Computed values

1. gas-phase reaction Ta(NMe2)5 → Ta(NMe2)4 + NMe2: PBE0-D3(BJ) (remark: not checked against measurements) bond dissociation enthalpy at 298 K 266.2 kJ/mol, molar reaction entropy Δ_rS_m at 298 K and 1 bar 228 J/(mol K)
2. gas-phase reaction TiCl3(SH) → TiCl3 + SH: ωB97M-V//PBE0-D3(BJ) (remark: not checked against measurements; unsure, as CCSD(T) disagrees) bond dissociation enthalpy at 298 K 247.0 kJ/mol, reaction free energy at 298 K and 1 bar 205 kJ/mol, reaction free energy at 500 K and 1 bar 176 kJ/mol, reaction free energy at 700 K and 1 bar 148 kJ/mol
3. gas-phase reaction GaMe2(Me-amd) → GaMe2 + Me-amd, Me-amd: N,N'-dimethylacetamidinato: ωB97M-V//PBE0-D3(BJ) (remark: not checked against measurements; unsure, as CCSD(T) disagrees) bond dissociation enthalpy at 298 K 401.8 kJ/mol, reaction free energy at 298 K and 1 bar 347 kJ/mol, reaction free energy at 500 K and 1 bar 307 kJ/mol, reaction free energy at 700 K and 1 bar 267 kJ/mol
4. gas-phase reaction LaCp2(OiPr) → LaCp2 + OiPr: r2SCAN-D4//PBE0-D3(BJ) (remark: not checked against measurements) bond dissociation enthalpy at 298 K 452.6 kJ/mol
5. gas-phase reaction Zn(hfac)2 → Zn(hfac) + hfac, hfac: hexafluoroacetylacetonato: ωB97M(2)//PBE0-D3(BJ) (remark: not checked against measurements) bond dissociation enthalpy at 298 K 440.2 kJ/mol
6. gas-phase reaction Pt(EtCp)2 → Pt(EtCp) + EtCp: ωB97M(2)//PBE0-D3(BJ) (remark: not checked against measurements) bond dissociation enthalpy at 298 K 368.4 kJ/mol
7. the gas-phase reaction Co(CO)2(NO)(N2) → Co(CO)(NO)(N2) + CO: ωB97M(2)//PBE0-D3(BJ) (remark: this method missed its lab check; the functionals disagree widely; far from the other functionals) bond dissociation enthalpy at 298 K 211.5 kJ/mol
8. gas-phase reaction PH2(nPr) → PH2 + nPr: CCSD(T)//PBE0-D3(BJ) bond dissociation enthalpy at 298 K 291.0 kJ/mol